crystal	system	functional	remark	isotropic ⁹⁹Tc hyperfine coupling a [MHz]	axial ⁹⁹Tc hyperfine coupling b (A∥ = a + 2b) [MHz]
diamond cubic Si	substitutional technetium, charge +1, spin 1, about Td symmetry, nucleus: Tc with 4 Si at 2.41 to 2.42 Å, part of the defect and with the most spin	PBEsol on HSE06 geometries	transition-metal guests' couplings missed their lab check; not fully relaxed; another electronic state than HSE06's; not a gapped ground state in this method; the orbital term is left out, and may be large	-23.7	0.00